Relaxed structures from a DFT study of the etch step (*O)3Si(OCH3) + HF(g) + H2O(g) → (*O)3SiF + CH3OH(g) + H2O(g) (HF replacing OCH3, with H2O as the proton's relay) on α-cristobalite SiO2(101) with 4.9 OCH3 per nm²

They can include metastable forms, forms that only their symmetry keeps from distorting, and reference structures, such as a clean host or a free molecule. Many lattices were held, and may come from another functional. Learned potentials proposed many of the starting structures, and made any amorphous part.

A slab (8 C, 1 F, 35 H, 65 O and 32 Si atoms), relaxed in r2SCAN+rVV10 with the first 40 atoms held:
141
Lattice="12.8567 0 0 -2.0524 12.6918 0 0 0 25" pbc="T T F"
H 7.08 2.814 6
H 3.353 5.987 6
H -0.375 9.16 6
H 8.755 12.333 6
H 1.73 0.184 6.474
H 10.859 3.357 6.474
H 7.132 6.53 6.474
H 3.405 9.703 6.474
O 5.86 1.102 7.332
O 2.133 4.275 7.332
O 11.262 7.448 7.332
O 7.535 10.621 7.332
Si 6.589 2.542 7.355
Si 2.862 5.715 7.355
Si -0.866 8.888 7.355
Si 8.264 12.061 7.355
Si 2.254 0.295 7.843
O 9.267 0.518 7.774
Si 11.383 3.467 7.843
O 5.539 3.691 7.774
Si 7.656 6.64 7.843
O 1.812 6.864 7.774
Si 3.929 9.813 7.843
O 10.941 10.037 7.774
O 0 2.816 7.898
O 9.129 5.989 7.898
O 5.402 9.162 7.898
O 1.675 12.335 7.898
Si 5.232 0.017 8.345
O 2.383 1.84 8.29
Si 1.505 3.19 8.345
O 11.512 5.013 8.29
Si 10.634 6.363 8.345
O 7.785 8.186 8.29
Si 6.907 9.536 8.345
O 4.058 11.358 8.29
O 7.806 2.577 8.414
O 4.078 5.75 8.414
O 0.351 8.923 8.414
O 9.481 12.096 8.414
Si 9.106 1.719 8.847
Si 5.376 4.893 8.84
Si 1.65 8.064 8.849
Si 10.778 11.237 8.843
O 10.408 2.676 8.867
O 6.681 5.846 8.869
O 2.953 9.021 8.867
O -0.773 12.192 8.868
O 5.27 0.646 9.837
O 1.531 3.827 9.833
O 10.648 7.004 9.826
O 6.951 10.173 9.828
O 8.923 1.118 10.333
O 5.153 4.285 10.316
O 1.466 7.467 10.339
O 10.565 10.63 10.322
Si 4.709 0.357 11.322
O 0.231 2.133 11.321
Si 0.985 3.563 11.33
Si 10.112 6.747 11.326
O 5.628 8.476 11.302
Si 6.385 9.902 11.313
O 1.917 11.616 11.3
O 9.389 5.305 11.36
O 3.66 1.511 11.742
O 9.067 7.902 11.746
O 5.346 11.072 11.707
Si 9.533 1.285 11.822
O 7.266 3.773 11.823
Si 5.801 4.446 11.786
O -0.046 4.721 11.771
Si 2.079 7.622 11.83
Si -1.666 10.786 11.803
O 11.004 0.628 11.924
O 3.553 6.969 11.918
O -0.201 10.11 11.869
O 9.654 2.838 12.242
O 5.952 5.999 12.199
O -1.507 12.343 12.209
Si 12.527 1.005 12.328
Si 8.755 4.181 12.325
O 11.357 6.828 12.349
Si 5.075 7.352 12.319
O 2.196 9.175 12.258
Si 1.302 10.521 12.311
O 5.911 0.403 12.405
O 2.22 3.597 12.379
O 7.592 9.957 12.386
O 8.543 0.506 12.835
Si 3.519 2.726 12.791
O 4.822 3.685 12.824
Si -0.24 5.942 12.822
Si 8.885 9.098 12.827
O 10.209 10.037 12.844
Si 5.18 12.255 12.796
O 1.106 6.843 12.858
O -0.2 1.592 13.833
O 8.73 4.774 13.828
O 5.207 7.95 13.817
O 1.342 11.177 13.792
O 3.332 2.101 14.283
O -0.597 5.448 14.316
O 8.601 8.568 14.324
O 4.917 11.683 14.293
H 0.57 3.777 14.733
H 9.622 6.799 14.74
H 7.14 3.769 14.752
H 6.299 6.51 14.85
H 6.151 10.076 14.768
C 8.198 3.999 14.91
H -0.241 10.379 14.888
C 0.851 10.469 14.933
H 1.087 0.416 14.961
H 4.361 0.662 15.027
C 0.052 0.773 14.973
H 8.745 3.058 15.028
C 5.417 7.146 14.974
H 10.556 8.293 15.015
H 1.29 9.466 14.99
H 10.179 12.604 15.008
C 9.564 7.834 15.087
C 5.941 11.092 15.108
H 6.855 11.691 15.067
H 2.995 3.964 15.18
C 0.307 4.749 15.161
H 4.541 6.518 15.178
H 3.518 12.397 15.151
H 1.215 5.339 15.325
C 3.383 2.972 15.426
O 4.974 0.275 15.678
H 4.412 3.061 15.783
H 8.3 4.585 15.824
H 5.578 7.816 15.819
H 1.138 11.036 15.818
H -0.111 1.384 15.863
H -0.189 4.592 16.121
H 9.239 7.853 16.129
H 5.571 11.073 16.134
H 5.868 1.364 16.226
H 2.762 2.532 16.209
F 6.444 2.085 16.549

A slab (7 C, 1 F, 29 H, 63 O and 32 Si atoms), relaxed in r2SCAN+rVV10 with the first 40 atoms held:
132
Lattice="12.8567 0 0 -2.0524 12.6918 0 0 0 25" pbc="T T F"
H 7.08 2.814 6
H 3.353 5.987 6
H -0.375 9.16 6
H 8.755 12.333 6
H 1.73 0.184 6.474
H 10.859 3.357 6.474
H 7.132 6.53 6.474
H 3.405 9.703 6.474
O 5.86 1.102 7.332
O 2.133 4.275 7.332
O 11.262 7.448 7.332
O 7.535 10.621 7.332
Si 6.589 2.542 7.355
Si 2.862 5.715 7.355
Si -0.866 8.888 7.355
Si 8.264 12.061 7.355
Si 2.254 0.295 7.843
O 9.267 0.518 7.774
Si 11.383 3.467 7.843
O 5.539 3.691 7.774
Si 7.656 6.64 7.843
O 1.812 6.864 7.774
Si 3.929 9.813 7.843
O 10.941 10.037 7.774
O 0 2.816 7.898
O 9.129 5.989 7.898
O 5.402 9.162 7.898
O 1.675 12.335 7.898
Si 5.232 0.017 8.345
O 2.383 1.84 8.29
Si 1.505 3.19 8.345
O 11.512 5.013 8.29
Si 10.634 6.363 8.345
O 7.785 8.186 8.29
Si 6.907 9.536 8.345
O 4.058 11.358 8.29
O 7.806 2.577 8.414
O 4.078 5.75 8.414
O 0.351 8.923 8.414
O 9.481 12.096 8.414
Si 9.105 1.719 8.844
Si 5.378 4.892 8.85
Si 1.645 8.064 8.842
Si 10.779 11.238 8.84
O 10.408 2.674 8.867
O 6.68 5.85 8.866
O 2.954 9.017 8.869
O -0.773 12.192 8.868
O 5.275 0.663 9.828
O 1.544 3.833 9.827
O 10.677 7.003 9.828
O 6.928 10.131 9.852
O 8.916 1.11 10.327
O 5.201 4.298 10.34
O 1.402 7.465 10.318
O 10.569 10.635 10.321
Si 4.736 0.381 11.321
O 0.229 2.131 11.291
Si 0.989 3.556 11.316
O 9.348 5.331 11.318
Si 10.13 6.746 11.322
O 1.986 11.619 11.312
Si 6.43 9.884 11.368
O 5.699 8.455 11.472
O -0.046 4.713 11.745
O 3.54 6.939 11.742
O 9.118 7.93 11.737
Si 9.56 1.292 11.8
O 3.677 1.513 11.754
Si 5.81 4.446 11.834
Si 2.071 7.602 11.781
O -0.153 10.13 11.809
Si -1.619 10.802 11.781
O 5.391 11.058 11.773
O 11.02 0.612 11.881
O 7.288 3.798 11.918
O 9.704 2.852 12.187
O 2.223 9.152 12.214
O -1.47 12.358 12.187
Si 12.536 1.002 12.302
Si 8.806 4.192 12.323
O 5.924 5.993 12.283
Si 1.349 10.505 12.284
O 5.967 0.443 12.373
O 2.21 3.583 12.374
O 11.352 6.777 12.379
Si 4.984 7.309 12.366
O 7.669 9.983 12.405
O 8.574 0.547 12.846
Si 3.499 2.725 12.82
O 4.832 3.643 12.837
Si -0.216 5.914 12.821
O 1.118 6.835 12.835
Si 8.966 9.118 12.829
O 10.291 10.05 12.849
Si 5.221 12.293 12.789
O -0.229 1.59 13.809
O 8.932 4.769 13.83
O 1.366 11.123 13.784
O 4.699 7.767 13.884
O 3.208 2.195 14.319
O -0.503 5.389 14.321
O 8.72 8.576 14.328
F 5.002 11.749 14.256
H 0.654 3.703 14.729
H 9.866 6.88 14.713
H 6.114 9.082 14.661
H 4.316 0.489 14.76
H 10.18 3.44 14.831
H -0.214 10.233 14.807
H 1.137 0.459 14.888
C 0.096 0.791 14.945
H 6.444 7.36 14.949
C 5.655 8.115 14.88
C 0.868 10.382 14.895
C 9.228 3.962 14.967
H 1.361 9.405 14.968
H 10.242 12.61 15.019
C 4.183 1.516 15.111
H 5.146 2.038 15.082
H 8.433 3.231 15.148
C 0.48 4.712 15.11
H 1.426 5.263 15.115
C 9.71 7.891 15.096
H 10.663 8.431 15.079
H -0.034 1.411 15.833
H 9.303 4.626 15.83
H 5.127 8.179 15.833
H 1.077 10.954 15.8
H 3.82 1.505 16.14
H 0.095 4.654 16.13
H 9.348 7.84 16.124

A slab (7 C, 1 F, 29 H, 63 O and 32 Si atoms), relaxed in r2SCAN+rVV10 with the first 40 atoms held:
132
Lattice="12.8567 0 0 -2.0524 12.6918 0 0 0 25" pbc="T T F"
H 7.08 2.814 6
H 3.353 5.987 6
H -0.375 9.16 6
H 8.755 12.333 6
H 1.73 0.184 6.474
H 10.859 3.357 6.474
H 7.132 6.53 6.474
H 3.405 9.703 6.474
O 5.86 1.102 7.332
O 2.133 4.275 7.332
O 11.262 7.448 7.332
O 7.535 10.621 7.332
Si 6.589 2.542 7.355
Si 2.862 5.715 7.355
Si -0.866 8.888 7.355
Si 8.264 12.061 7.355
Si 2.254 0.295 7.843
O 9.267 0.518 7.774
Si 11.383 3.467 7.843
O 5.539 3.691 7.774
Si 7.656 6.64 7.843
O 1.812 6.864 7.774
Si 3.929 9.813 7.843
O 10.941 10.037 7.774
O 0 2.816 7.898
O 9.129 5.989 7.898
O 5.402 9.162 7.898
O 1.675 12.335 7.898
Si 5.232 0.017 8.345
O 2.383 1.84 8.29
Si 1.505 3.19 8.345
O 11.512 5.013 8.29
Si 10.634 6.363 8.345
O 7.785 8.186 8.29
Si 6.907 9.536 8.345
O 4.058 11.358 8.29
O 7.806 2.577 8.414
O 4.078 5.75 8.414
O 0.351 8.923 8.414
O 9.481 12.096 8.414
Si 9.104 1.719 8.844
Si 5.377 4.892 8.846
Si 1.65 8.065 8.844
Si 10.78 11.238 8.845
O 10.408 2.674 8.867
O 6.68 5.848 8.867
O 2.953 9.021 8.868
O -0.774 12.194 8.867
O 5.26 0.655 9.831
O 1.535 3.829 9.829
O 10.666 7 9.83
O 6.931 10.168 9.834
O 8.906 1.115 10.328
O 5.182 4.292 10.331
O 1.446 7.458 10.324
O 10.585 10.634 10.328
Si 4.683 0.401 11.315
O 0.184 2.156 11.303
Si 0.958 3.576 11.314
O 9.309 5.334 11.308
Si 10.089 6.751 11.316
O 5.592 8.483 11.309
Si 6.365 9.899 11.322
O 1.864 11.671 11.309
O 3.661 1.575 11.727
O -0.063 4.756 11.717
O 9.073 7.936 11.715
O 5.332 11.079 11.725
Si 9.519 1.299 11.813
Si 5.785 4.464 11.822
Si 2.059 7.632 11.809
Si -1.669 10.812 11.817
O 10.979 0.624 11.921
O 7.252 3.798 11.926
O 3.523 6.963 11.901
O -0.204 10.14 11.926
O 9.662 2.859 12.204
O 5.924 6.02 12.231
O 2.206 9.195 12.195
O -1.518 12.375 12.2
Si 12.499 1.026 12.318
Si 8.77 4.203 12.324
Si 5.033 7.366 12.335
Si 1.316 10.537 12.317
O 5.901 0.434 12.382
O 2.169 3.611 12.383
O 11.298 6.782 12.388
O 7.57 9.951 12.394
O 8.513 0.552 12.838
Si 3.471 2.764 12.815
O 4.788 3.707 12.844
Si -0.251 5.938 12.812
O 1.061 6.891 12.84
Si 8.881 9.111 12.818
O 10.188 10.071 12.845
Si 5.166 12.287 12.773
O -0.243 1.626 13.818
O 8.89 4.796 13.825
O 5.116 7.985 13.821
O 1.447 11.134 13.82
F 4.953 11.722 14.232
O 3.187 2.215 14.308
O -0.524 5.383 14.305
O 8.623 8.548 14.307
H 4.379 0.562 14.735
H 0.691 3.732 14.686
H 9.841 6.91 14.723
H 5.554 6.211 14.841
H 0.991 0.341 14.889
H 10.156 3.516 14.865
H 2.519 9.739 14.929
C 0.01 0.821 14.967
C 9.178 3.996 14.969
C 5.426 7.283 15.021
H 0.742 9.591 15.041
C 1.578 10.296 14.967
H 12.094 0.054 15.091
C 4.178 1.569 15.108
H 5.109 2.146 15.119
H 8.41 3.229 15.119
C 0.474 4.725 15.087
H 1.399 5.312 15.115
C 9.634 7.917 15.093
H 10.56 8.502 15.083
H 6.354 7.687 15.429
H 4.613 7.431 15.737
H 0.003 1.478 15.838
H 9.194 4.657 15.838
H 1.578 10.94 15.849
H 3.788 1.508 16.126
H 0.083 4.629 16.102
H 9.264 7.86 16.118

A slab (7 C, 1 F, 29 H, 63 O and 32 Si atoms), relaxed in r2SCAN+rVV10 with the first 40 atoms held:
132
Lattice="12.8567 0 0 -2.0524 12.6918 0 0 0 25" pbc="T T F"
H 7.08 2.814 6
H 3.353 5.987 6
H -0.375 9.16 6
H 8.755 12.333 6
H 1.73 0.184 6.474
H 10.859 3.357 6.474
H 7.132 6.53 6.474
H 3.405 9.703 6.474
O 5.86 1.102 7.332
O 2.133 4.275 7.332
O 11.262 7.448 7.332
O 7.535 10.621 7.332
Si 6.589 2.542 7.355
Si 2.862 5.715 7.355
Si -0.866 8.888 7.355
Si 8.264 12.061 7.355
Si 2.254 0.295 7.843
O 9.267 0.518 7.774
Si 11.383 3.467 7.843
O 5.539 3.691 7.774
Si 7.656 6.64 7.843
O 1.812 6.864 7.774
Si 3.929 9.813 7.843
O 10.941 10.037 7.774
O 0 2.816 7.898
O 9.129 5.989 7.898
O 5.402 9.162 7.898
O 1.675 12.335 7.898
Si 5.232 0.017 8.345
O 2.383 1.84 8.29
Si 1.505 3.19 8.345
O 11.512 5.013 8.29
Si 10.634 6.363 8.345
O 7.785 8.186 8.29
Si 6.907 9.536 8.345
O 4.058 11.358 8.29
O 7.806 2.577 8.414
O 4.078 5.75 8.414
O 0.351 8.923 8.414
O 9.481 12.096 8.414
Si 9.105 1.72 8.841
Si 5.377 4.89 8.846
Si 1.65 8.065 8.845
Si 10.779 11.238 8.843
O 10.408 2.675 8.866
O 6.678 5.85 8.866
O 2.953 9.022 8.868
O -0.773 12.192 8.868
O 5.264 0.665 9.825
O 1.543 3.837 9.825
O 10.674 7.012 9.825
O 6.901 10.144 9.848
O 8.924 1.109 10.325
O 5.194 4.262 10.32
O 1.451 7.469 10.329
O 10.577 10.634 10.325
Si 4.73 0.408 11.323
O 0.248 2.14 11.31
Si 0.994 3.573 11.318
O 9.328 5.352 11.303
Si 10.117 6.762 11.318
Si 6.415 9.927 11.372
O 1.996 11.637 11.351
O 5.659 8.513 11.506
O 3.664 1.536 11.748
O -0.046 4.73 11.736
O 9.107 7.947 11.736
Si 9.581 1.317 11.788
Si 5.824 4.427 11.803
O 3.565 6.958 11.849
Si 2.092 7.61 11.807
O -0.147 10.136 11.826
Si -1.619 10.8 11.79
O 5.393 11.112 11.798
O 11.034 0.624 11.876
O 7.298 3.767 11.883
O 9.738 2.88 12.148
O 5.962 5.984 12.188
O 2.234 9.165 12.241
O -1.466 12.357 12.192
Si 12.548 1.006 12.311
Si 8.806 4.196 12.298
Si 1.351 10.517 12.308
O 5.973 0.509 12.357
O 2.22 3.621 12.369
O 11.338 6.784 12.377
Si 5.056 7.301 12.396
O 7.677 10.032 12.375
O 8.588 0.605 12.849
Si 3.502 2.752 12.815
O 4.844 3.657 12.83
Si -0.225 5.927 12.817
O 1.105 6.854 12.837
Si 8.944 9.137 12.825
Si 5.225 12.368 12.79
O 10.289 10.045 12.856
O -0.224 1.58 13.823
O 8.914 4.764 13.807
O 1.369 11.12 13.815
O 5.059 7.624 13.975
H 4.146 9.5 14.111
O 3.2 2.224 14.312
O -0.508 5.391 14.314
O 8.632 8.609 14.315
F 4.986 11.882 14.276
H 5.891 9.452 14.494
C 4.945 8.911 14.571
H 0.652 3.705 14.709
H 9.689 6.849 14.672
H 4.327 0.534 14.77
H -0.245 10.276 14.826
H 1.153 0.439 14.88
H 10.112 3.432 14.862
C 0.842 10.386 14.918
C 0.115 0.778 14.953
C 9.152 3.95 14.952
H 1.297 9.391 14.985
H 10.256 12.602 15.037
C 4.172 1.558 15.12
H 5.126 2.095 15.108
H 8.351 3.214 15.086
C 0.483 4.715 15.092
H 1.43 5.265 15.085
C 9.553 7.846 15.095
H 10.526 8.348 15.153
H 4.712 8.769 15.629
H 0.004 1.398 15.843
H 9.18 4.606 15.823
H 1.068 10.942 15.829
H 3.791 1.539 16.143
H 0.112 4.657 16.117
H 9.137 7.76 16.1

A slab (7 C, 1 F, 29 H, 63 O and 32 Si atoms), relaxed in r2SCAN+rVV10 with the first 40 atoms held:
132
Lattice="12.8567 0 0 -2.0524 12.6918 0 0 0 25" pbc="T T F"
H 7.08 2.814 6
H 3.353 5.987 6
H -0.375 9.16 6
H 8.755 12.333 6
H 1.73 0.184 6.474
H 10.859 3.357 6.474
H 7.132 6.53 6.474
H 3.405 9.703 6.474
O 5.86 1.102 7.332
O 2.133 4.275 7.332
O 11.262 7.448 7.332
O 7.535 10.621 7.332
Si 6.589 2.542 7.355
Si 2.862 5.715 7.355
Si -0.866 8.888 7.355
Si 8.264 12.061 7.355
Si 2.254 0.295 7.843
O 9.267 0.518 7.774
Si 11.383 3.467 7.843
O 5.539 3.691 7.774
Si 7.656 6.64 7.843
O 1.812 6.864 7.774
Si 3.929 9.813 7.843
O 10.941 10.037 7.774
O 0 2.816 7.898
O 9.129 5.989 7.898
O 5.402 9.162 7.898
O 1.675 12.335 7.898
Si 5.232 0.017 8.345
O 2.383 1.84 8.29
Si 1.505 3.19 8.345
O 11.512 5.013 8.29
Si 10.634 6.363 8.345
O 7.785 8.186 8.29
Si 6.907 9.536 8.345
O 4.058 11.358 8.29
O 7.806 2.577 8.414
O 4.078 5.75 8.414
O 0.351 8.923 8.414
O 9.481 12.096 8.414
Si 9.104 1.719 8.842
Si 5.377 4.892 8.845
Si 1.65 8.064 8.847
Si 10.778 11.238 8.845
O 10.408 2.674 8.869
O 6.681 5.847 8.867
O 2.953 9.022 8.867
O -0.773 12.192 8.869
O 5.264 0.646 9.835
O 1.533 3.83 9.829
O 10.668 7.001 9.829
O 6.938 10.176 9.83
O 8.902 1.114 10.324
O 5.179 4.29 10.329
O 1.459 7.462 10.332
O 10.565 10.641 10.328
Si 4.705 0.382 11.325
O 0.249 2.126 11.325
Si 0.991 3.563 11.324
O 9.332 5.313 11.301
Si 10.099 6.736 11.314
O 5.606 8.48 11.289
Si 6.376 9.898 11.317
O 1.914 11.64 11.329
O 3.663 1.547 11.724
O -0.056 4.714 11.748
O 9.071 7.905 11.727
O 5.345 11.073 11.732
Si 9.531 1.287 11.802
Si 5.798 4.46 11.814
Si 2.067 7.625 11.823
Si -1.672 10.792 11.813
O 10.996 0.617 11.881
O 7.264 3.788 11.899
O 3.539 6.971 11.921
O -0.203 10.124 11.874
O 9.675 2.844 12.202
O 5.945 6.017 12.215
O 2.19 9.179 12.24
O -1.525 12.345 12.238
Si 12.507 1.008 12.318
Si 8.779 4.185 12.311
Si 5.058 7.365 12.324
Si 1.302 10.527 12.322
O 5.929 0.439 12.384
O 2.222 3.62 12.369
O 11.315 6.769 12.378
O 7.587 9.943 12.383
O 8.542 0.536 12.839
Si 3.509 2.738 12.803
O 4.811 3.703 12.845
Si -0.244 5.919 12.815
O 1.078 6.853 12.843
Si 8.884 9.089 12.819
O 10.207 10.03 12.847
Si 5.185 12.282 12.781
O 12.57 1.625 13.817
O 8.879 4.777 13.816
O 5.181 7.988 13.807
O 1.347 11.148 13.814
F 4.988 11.717 14.24
O 3.29 2.096 14.268
O -0.535 5.385 14.315
O 8.604 8.534 14.308
H 0.698 3.749 14.693
H 9.807 6.872 14.677
H 6.349 6.559 14.774
H 10.164 3.532 14.875
H -0.153 10.174 14.883
H 0.384 0.068 15.023
H 11.468 0.292 14.988
C 12.435 0.808 14.977
C 9.166 3.974 14.959
C 5.562 7.29 14.985
C 0.915 10.414 14.953
H 8.424 3.177 15.08
C 0.454 4.732 15.107
C 9.577 7.854 15.098
H 1.483 9.483 15.06
H 1.365 5.338 15.168
H 10.5 8.439 15.172
H 3.441 3.861 15.386
H 4.696 6.779 15.421
C 3.564 2.776 15.483
H 5.944 8.024 15.695
H 4.588 2.568 15.807
H 9.136 4.625 15.834
H 1.083 11.036 15.834
H 12.498 1.46 15.851
H 0.044 4.607 16.111
H 9.155 7.729 16.098
H 2.868 2.411 16.243
